Computed values

The (110) surface of CoNiCuAl3 [P4mm] (8.1 Å film) was studied in PBEsol, where its nearest-neighbor distance averaged over all atoms equals 2.430 Å, its film thickness (nucleus to nucleus) equals 6.280 Å and its shortest interatomic distance equals 2.348 Å.